DFT results

We ran r2SCAN on HSE06 geometries on the Sc(Mg)-Ga(Mg) associate in rock salt MgO (charge -1, spin 1/2, about C2v symmetry, nucleus: Mg with 6 O at 2.09 to 2.16 Å, 2.88 Å from the atom with the most spin, mean of 4 alike) (remark: the isotropic part lacks core polarization) and found that its isotropic ²⁵Mg hyperfine coupling a is -1.55 MHz and its axial ²⁵Mg hyperfine coupling b (A∥ = a + 2b) is -0.49 MHz.
We ran HSE06 hybrid DFT on Mg on Al's site next to N on O's site in alpha-Al2O3 in R-3c (charge +3, spin 1/2, about C1 symmetry, nucleus: Mg with 5 O at 1.89 to 2.16 Å and 1 N at 2.11 Å, part of the defect, 2.11 Å from the atom with the most spin) (remark: the isotropic part lacks core polarization) and found that its isotropic ²⁵Mg hyperfine coupling a is 0.82 MHz and its axial ²⁵Mg hyperfine coupling b (A∥ = a + 2b) is -0.67 MHz.
When the Mg(Al)-Ge(Al) associate in wurtzite AlN (charge +1, spin 1/2, about Cs symmetry, nucleus: Mg with 4 N at 1.99 to 2.20 Å, part of the defect, 2.2 Å from the atom with the most spin) is calculated with HSE06 hybrid DFT (remark: the isotropic part lacks core polarization), the isotropic ²⁵Mg hyperfine coupling a is 7.97 MHz and the axial ²⁵Mg hyperfine coupling b (A∥ = a + 2b) is -2.12 MHz.